Calculated properties

According to r²SCAN, In on Si's site next to interstitial O in diamond cubic Si [Fd-3m] (charge +1, Cs symmetry, local vibrational mode: the highest of 2, an asymmetric Si-O-Si stretch) (remark: the structure may be metastable in r2SCAN) has a harmonic wavenumber of 970 cm-1, a harmonic wavenumber (64-site cell, one k-point) of 961 cm-1, a harmonic wavenumber (¹⁸O in place of ¹⁶O at the defect's O) of 928 cm-1 and a harmonic wavenumber (³⁰Si in place of ²⁸Si at a Si 1.63 Å from the defect's O) of 965 cm-1.